Simulation summary

formula, system, functional, remark, result
reaction [WO3(OH)]⁻ + C4H6O5 ⇌ [WO2(C4H4O5)(OH)]⁻ + H2O in aqueous solution, "ligand, in any protonation state: L-malate", ωB97M-V/SMD//B3LYP-D4 with no outer waters, "not checked against measurements, and ωB97M-V/SMD's mean absolute error on binding constants is 9.3 log units", common logarithm of the reaction equilibrium constant at 25 °C 7.7; ΔrG⦵(25 °C) -43.9 kJ mol⁻¹
the aqueous equilibrium [Zr(OH)4(H2O)2] + C7H6O3 ⇌ [Zr(C7H5O3)(OH)3(H2O)2] + H2O, "ligand, in any protonation state: salicylate", PBE0-D3(BJ)/SMD//B3LYP-D4 with 12 explicit outer waters, "not checked against measurements, and ωB97M-V/SMD's mean absolute error on binding constants is 2.5 log units", common logarithm of the reaction equilibrium constant at 25 °C 5.8
reaction [MoO2(C2O4)(OH)(H2O)]⁻ + C2H2O4 ⇌ [MoO2(C2H2O4)(C2O4)(OH)]⁻ + H2O in aqueous solution, "ligand, in any protonation state: oxalate", ωB97M-V/C-PCM//B3LYP-D4 with no outer waters, "not checked against measurements, and ωB97M-V/SMD's mean absolute error on binding constants is 9.3 log units", common logarithm of the reaction equilibrium constant at 25 °C -2.0
aqueous speciation reaction [Hf(OH)4(H2O)2] + C5H9NO2 = [Hf(C5H9NO2)(OH)4(H2O)] + H2O, "ligand, in any protonation state: L-prolinate", ωB97M-V/SMD//B3LYP-D4 with no outer waters, "not checked against measurements, and ωB97M-V/SMD's mean absolute error on binding constants is 9.3 log units", common logarithm of the reaction equilibrium constant at 25 °C 3.1; ΔrG⦵(25 °C) -17.7 kJ mol⁻¹
aqueous-phase complexation reaction Zr(OH)4(H2O)2 + C4H7NO4 ⇌ Zr(C4H5NO4)(OH)2(H2O)2 + 2 H2O, "ligand, in any protonation state: L-aspartate", ωB97M-V/SMD//B3LYP-D4 with no outer waters, "not checked against measurements, and ωB97M-V/SMD's mean absolute error on binding constants is 9.3 log units", common logarithm of the reaction equilibrium constant at 25 °C 9.2; ΔrG⦵(25 °C) -52.4 kJ mol⁻¹
reaction [Hf(C2H5NO2)(OH)2(H2O)3]²⁺ + C2H5NO2 ⇌ [Hf(C2H4NO2)(C2H5NO2)(OH)(H2O)3]²⁺ + H2O in aqueous solution, "ligand, in any protonation state: glycinate", ωB97M-V/SMD//B3LYP-D4 with no outer waters, "not checked against measurements, and ωB97M-V/SMD's mean absolute error on binding constants is 9.3 log units", common logarithm of the reaction equilibrium constant at 25 °C 3.7; ΔrG⦵(25 °C) -21.2 kJ mol⁻¹
aqueous ligand exchange reaction [Ge(OH)6]²⁻ + C6H6O → [Ge(C6H5O)(OH)5]²⁻ + H2O, "ligand, in any protonation state: phenolate", DLPNO-CCSD(T)/CBS//B3LYP-D4 plus ωB97M-V/SMD solvation with no outer waters, "not checked against measurements, and ωB97M-V/SMD's mean absolute error on binding constants is 9.3 log units", common logarithm of the reaction equilibrium constant at 25 °C 0.9
aqueous-phase complexation reaction Pt(OH)4(H2O)2 + C2H2O4 ⇌ Pt(C2O4)(OH)2(H2O)2 + 2 H2O, "ligand, in any protonation state: oxalate", PBE0-D3(BJ)/SMD//B3LYP-D4 with no outer waters, "not checked against measurements, and ωB97M-V/SMD's mean absolute error on binding constants is 9.3 log units", common logarithm of the reaction equilibrium constant at 25 °C 13.9
reaction [Ta(C2H3O2)(OH)5]⁻ + C2H4O2 ⇌ [TaO(C2H3O2)2(OH)2(H2O)]⁻ + H2O in aqueous solution, "ligand, in any protonation state: acetate", r²SCAN-D4/SMD//B3LYP-D4 with no outer waters, "not checked against measurements, and ωB97M-V/SMD's mean absolute error on binding constants is 9.3 log units", common logarithm of the reaction equilibrium constant at 25 °C 2.5
aqueous speciation reaction [ReO3(OH)(H2O)] + C2H5NO2 = [ReO3(C2H4NO2)(H2O)] + H2O, "ligand, in any protonation state: glycinate", ωB97M-V/SMD//B3LYP-D4 with 12 explicit outer waters plus a DLPNO-CCSD(T) correction found without them, "not checked against measurements, and ωB97M-V/SMD's mean absolute error on binding constants is 2.5 log units; a species may have a lower form", common logarithm of the reaction equilibrium constant at 25 °C 4.4
the aqueous equilibrium [WO4]²⁻ + C9H7NO ⇌ [WO3(C9H6NO)(OH)]²⁻, "ligand, in any protonation state: 8-hydroxyquinolinate", ωB97M-V/SMD//B3LYP-D4 with 12 explicit outer waters, "not checked against measurements, and ωB97M-V/SMD's mean absolute error on binding constants is 2.5 log units", common logarithm of the reaction equilibrium constant at 25 °C 5.1; ΔrG⦵(25 °C) -28.9 kJ mol⁻¹
reaction [Ge(OH)5]⁻ + C9H7NO ⇌ [Ge(C9H6NO)(OH)4]⁻ + H2O in aqueous solution, "ligand, in any protonation state: 8-hydroxyquinolinate", ωB97M-V/SMD//B3LYP-D4 with no outer waters, "not checked against measurements, and ωB97M-V/SMD's mean absolute error on binding constants is 9.3 log units", common logarithm of the reaction equilibrium constant at 25 °C 2.7; ΔrG⦵(25 °C) -15.5 kJ mol⁻¹
[Hf(OH)6]²⁻(aq) + C2H4O3(aq) ⇌ [Hf(C2H2O3)(OH)4]²⁻(aq) + 2 H2O, "ligand, in any protonation state: glycolate", r²SCAN-D4/SMD//B3LYP-D4 with no outer waters, "not checked against measurements, and ωB97M-V/SMD's mean absolute error on binding constants is 9.3 log units", common logarithm of the reaction equilibrium constant at 25 °C 14.7
aqueous speciation reaction [Hf(OH)4(H2O)2] + C6H6O = [Hf(C6H5O)(OH)3(H2O)2] + H2O, "ligand, in any protonation state: phenolate", ωB97M-V/SMD//B3LYP-D4 with 12 explicit outer waters plus a DLPNO-CCSD(T) correction found without them, "not checked against measurements, and ωB97M-V/SMD's mean absolute error on binding constants is 2.5 log units", common logarithm of the reaction equilibrium constant at 25 °C 2.4
reaction [WO2(C3H2O4)(OH)(H2O)]⁻ + C3H4O4 ⇌ [WO2(C3H3O4)2(OH)]⁻ + H2O in aqueous solution, "ligand, in any protonation state: malonate", PBE0-D3(BJ)/SMD//B3LYP-D4 with no outer waters, "not checked against measurements, and ωB97M-V/SMD's mean absolute error on binding constants is 9.3 log units", common logarithm of the reaction equilibrium constant at 25 °C 0.0
reaction [Zr(OH)2(H2O)6]²⁺ + C7H6O3 ⇌ [Zr(C7H4O3)(H2O)6]²⁺ + 2 H2O in aqueous solution, "ligand, in any protonation state: salicylate", r²SCAN-D4/SMD//B3LYP-D4 with no outer waters, "not checked against measurements, and ωB97M-V/SMD's mean absolute error on binding constants is 9.3 log units", common logarithm of the reaction equilibrium constant at 25 °C 3.5